Simulation summary

| Compound | Space group | System | Method | Remark | Result | lab value |
|---|---|---|---|---|---|---|
| Ti4N3 | Cmmm | W substituting for Ti (5-fold site), 1 of 16 replaced | BEEF-vdW | - | density of states within about 0.4 eV of the Fermi level 0.515 states/eV per atom | - |
| stannite-type Cu2ZnSnS4 | - | - | r2SCAN+rVV10 | - | theoretical widest gap near the Fermi level 0.345 eV; theoretical gap between filled and empty levels 0.345 eV | - |
| AlB3P4 | R3m | N substituting for P (site 3 of 4), 1 in 16 | DFT-r2SCAN | doubtful | substitution energy -2.48 eV | - |
| Sc2FePt(110) slab | P4/mmm | film thickness 4.5 Å | DFT-PBEsol | - | theoretical band gap 0.00 eV | - |
| Sn5Ge4Si3 | Cm | - | DFT-PBEsol | - | density of states within about 0.4 eV of the Fermi level 0.188 states/eV per atom | - |
| SrPt3 | R-3m | neutral O in an interstitial position, strontium-rich, 36 atoms/cell | MACE-MPA-0 (machine-learned potential) | - | formation energy -0.61 eV | - |
| RuPtNiAl3 | P4mm | neutral Ni antisite on the Pt site, supercell of 24 atoms | DFT-r2SCAN | - | density of states within about 0.4 eV of the Fermi level 0.313 states/eV per atom | - |
| A15 Mo3Ge | - | - | DFT-r2SCAN | - | density 9.937 g/cm³; mean distance to the nearest neighbour 2.542 Å; lattice constant a 4.939 Å; mean distance from Mo to its 14 nearest neighbours 2.870 Å | density 9.7 g/cm³ (cubic), a = 4.932 Å (β-W type) |
| SnGe | P21 | - | HISS | - | theoretical smallest direct gap 0.756 eV | - |
| Sr2Ni4GaGe | P21/m | - | PET-OMat-S (machine-learned potential) | - | formation energy -0.37 eV/atom | - |
| Ga2AlAsP2 | C2221 | - | DFT-HSE06 | - | theoretical band gap 2.12 eV | - |
| CaIrAl4Si2 | P4/mmm | - | SG4 | - | density of states within about 0.4 eV of the Fermi level 0.224 states/eV per atom | - |
| TaSn2(0001) slab | P6222 | film thickness 9.8 Å | DFT-r2SCAN | - | work function 4.30 eV | - |
| Pd3AgCu2 | P-3m1 | neutral Pd vacancy (next to 3 Ag, 3 Cu and 6 Pd), 54-atom simulation cell, with respect to the elemental phases | DFT-r2SCAN | - | formation energy 1.56 eV | - |
| ScZr4N4(001) slab | I4/m | film thickness 4.5 Å | r2SCAN+SOC | - | theoretical band gap 0.00 eV | - |
| ScNi2Pt2Au | Imm2 | - | DFT-PBEsol | - | formation energy -0.56 eV/atom | - |